First-principles data

PBEsol+DMFT predicts that VZnCd2Sn3 in C2/m, monoclinic (remark: not the ground state) has a maximum dynamically screened moment of a d shell in the paramagnetic state of 2.645 μB and a maximum equal-time d-shell moment of 3.090 μB. DFT-r2SCAN predicts that FrKNaP in P-3m1 (remark: doubtful) has a directionally averaged hole effective mass (harmonic mean) of 1.298 m_e.